DFT results

compound	symmetry	system	method	result
orthorhombic PdNi$_{2}$AuIn$_{2}$	Cmmm	-	MS0	density of states within about 0.2 eV of the Fermi energy 0.596 states/eV per atom
V5Ta3	P4/mmm	-	r2SCAN	mean atomic volume 15.1 Å³/atom
rhombohedral Ba$_{3}$ZnSe$_{4}$	R$\bar{3}$c	+1.6% axial strain in the [0001] direction	MS-B86bl	energy at which optical absorption first reaches 10 per micrometre 3.345 eV; R(589 nm) 18.73 %; refractive index at 589 nm 2.526; 589 nm extinction coefficient 0.000; refractive index at 193 nm 1.873; 193 nm extinction coefficient 2.015
monoclinic Hf$_{3}$Zr$_{5}$C$_{4}$S$_{2}$O$_{2}$	Pm	-	PBEsol	mean atomic volume 13.5 Å³/atom